DFT results

When Cs4PbO4 [P21/c, #14] is calculated with r2SCAN+rVV10 shifted to the HSE06 gap, the RI (long-wavelength limit) is 1.86, the optical permittivity ε_opt is 3.45, the refractive index n (λ = 589 nm) is 1.92, the long-wavelength refractive-index anisotropy is 0.022, the birefringence at 589 nm is 0.024 and the V_d is 17. We ran r²SCAN on Sc4InGaO [Cmcm, #63] and found that its modulus of the gallium nuclear quadrupole coupling e²Qq/h is 8.96 MHz, its Ga NQR frequency ν_NQR (highest line) is 4.48 MHz, its EFG V_zz (O) is 3.20 ×10²¹ V/m², its quadrupole asymmetry parameter for oxygen is 0.01, its modulus of the oxygen nuclear quadrupole coupling e²Qq/h is 1.98 MHz and its O NQR frequency ν_NQR (highest line) is 0.595 MHz. We ran r²SCAN on Al2GeO4 [Ama2, #40] and found that its band gap E_g neglecting spin-orbit coupling (r2SCAN) is 4.59 eV. When KCu2H3P2O8F2 [C2/m, #12] is calculated with r2SCAN+U, the average Bader volume of K is 18.9 Å^3, the average Bader volume of Cu is 9.2 Å^3, the average Bader volume of H is 2.0 Å^3, the average Bader volume of P is 2.9 Å^3, the average Bader volume of O is 14.7 Å^3 and the average Bader volume of F is 15.9 Å^3. We ran r²SCAN on Ca2PbF8 [C2/m, #12] and found that its Pb–F nearest-neighbor distance is 2.03 Å and its Ca–F nearest-neighbor distance is 2.25 Å. We ran r2SCAN+rVV10 on La6SnBi5 [C2/m, #12] and found that its mean Bader effective charge Q_B of La is 1.52 e, its mean Bader effective charge Q_B of Sn is -1.60 e and its mean Bader effective charge Q_B of Bi is -1.51 e. We ran r²SCAN on Li2PdIn [F-43m, #216] and found that its compression modulus is 66 GPa. We ran r²SCAN on LaYAu3 [Cmcm, #63] and found that its reflectivity for light of wavelength 450 nm is 44 %, its reflectivity for light of wavelength 550 nm is 54 %, its reflectivity for light of wavelength 633 nm is 62 % and its reflectivity for light of wavelength 650 nm is 64 %. When HfFeRh4Zn2 [P4/mmm, #123] is calculated with r²SCAN, the reflectivity for light of wavelength 450 nm is 55 %, the reflectivity for light of wavelength 550 nm is 52 %, the reflectivity for light of wavelength 633 nm is 54 % and the reflectivity for light of wavelength 650 nm is 54 %. We ran r²SCAN on Au4Bi [Imma, #74] and found that its partial DOS of Au 5d states at E_F per eV and Au atom is 0.069, its partial DOS of Bi 6s states at E_F per eV and Bi atom is 0.030 and its partial DOS of Bi 6p states at E_F per eV and Bi atom is 0.45. When Fe17O18 [P-1, #2] is calculated with r2SCAN+U, the electron DOS effective mass is 21 m_e, the conduction-band effective DOS at 300 K is 2.5e+21 cm^-3, the energy offset of the next same-spin conduction band is 0.00 eV, the m*_DOS,h is 26 m_e, the VB effective density of states at 300 K is 3.3e+21 cm^-3 and the spacing between the uppermost valence band and the next one of like spin is 0.00 eV. When Tl2HfF6 [P-3m1, #164] is calculated with r2SCAN shifted to the HSE06 gap, the direct absorption edge (α = 1 μm⁻¹) is 6.25 eV, the calculated onset–gap separation (E_onset − E_gap) is 0.21 eV, the direct absorption edge (α = 10 μm⁻¹) is 6.42 eV, the direct contribution to the absorption coefficient at 589 nm is 0.00 per μm and the theoretical maximum power conversion efficiency of a 0.5 μm thick solar cell from direct absorption is 0.0 %. When TlCu6O8Br [Fm-3m] is calculated with HSE06, the calculated single-spin-channel band gap is 2.23 eV. When TaCrMn [Imma, #74] is calculated with r²SCAN, the C11 is 302 GPa, the C12 is 95.8 GPa, the C13 is 149 GPa, the C22 is 357 GPa, the C23 is 116 GPa and the C33 is 315 GPa. We ran r²SCAN on ordered Hf0.25Ti0.75Zn2 [P3m1, #156] and found that its EFG V_zz (Hf) is -1.11 ×10²¹ V/m², its quadrupole asymmetry parameter for hafnium is 0.00, its modulus of the hafnium nuclear quadrupole coupling e²Qq/h is 90.1 MHz and its Hf NQR frequency ν_NQR (highest line) is 19.3 MHz. When C14H14O5 [P-1, #2] is calculated with r2SCAN+rVV10, the formation energy per atom is -0.31 eV per atom. We ran r²SCAN on Pt6AgB3 [Cm, #8] and found that its ε_2^inter(3 eV) is 13 and its ε_2^inter(5 eV) is 8.0. We ran r2SCAN shifted to the HSE06 gap on SrPmAgS3 [P21/m, #11] (remark: 4f levels left out) and found that its calculated onset–gap separation (E_onset − E_gap) is 0.82 eV, its direct absorption edge (α = 10 μm⁻¹) is 3.61 eV, its direct contribution to the absorption coefficient at 589 nm is 0.0094 per μm and its theoretical maximum power conversion efficiency of a 0.5 μm thick solar cell from direct absorption is 7.8 %. We ran r²SCAN on lanthanum niobate [Cmc21, #36] and found that its formation energy per atom is -3.39 eV per atom. When Cd2OSe [Pnma, #62] is calculated with r²SCAN, the DOS at E_F is 0.006 per eV per atom. We ran r2SCAN+rVV10 shifted to the HSE06 gap on Ba3(BO3)Br3 [P-1, #2] and found that its RI at 589 nm (vibration direction 54° from b) is 1.83, its index of refraction at 589 nm along a principal axis tilted 14° from a is 1.83 and its principal index of refraction at λ = 589 nm with vibration direction 31° from c is 1.84. We ran r2SCAN+rVV10 shifted to the HSE06 gap on orthorhombic molybdenum hexafluoride and found that its RI (long-wavelength limit) is 1.72, its optical permittivity ε_opt is 2.97, its refractive index n (λ = 589 nm) is 1.76, its long-wavelength refractive-index anisotropy is 0.003, its birefringence at 589 nm is 0.003 and its V_d is 30. When TlMnInCl4 [P21/m, #11] is calculated with r2SCAN+U+rVV10, the ⟨μ_spin(Mn)⟩ including induced moments is 5 Bohr magnetons. We ran r2SCAN+rVV10 on AgAmBr6 [C2/m, #12] and found that its absolute value of the spin moment μ_S at the Ag site (SOC included) is 0.30 Bohr magnetons, its absolute value of the spin moment μ_S at the Am site (SOC included) is 5.19 Bohr magnetons and its absolute value of the spin moment μ_S at the Br site (SOC included) is 0.16 Bohr magnetons.